crystal & symmetry & system & functional & Seebeck coefficient S at 900 K and zero doping for a scattering rate proportional to the density of states [uV/K] \\
\hline
In7AlAs8 & F-43m & temperature: 900, bands: hse06 & Boltzmann transport with scattering in proportion to the density of states (r²SCAN's bands fitted to HSE06's, with spin-orbit coupling) & -311 \\
monoclinic AgZnInSe$_{3}$ (silver zinc indium selenide) & Cm & temperature: 900, bands: hse06 & Boltzmann transport with scattering in proportion to the density of states (r²SCAN's bands fitted to HSE06's, with spin-orbit coupling) & -476 \\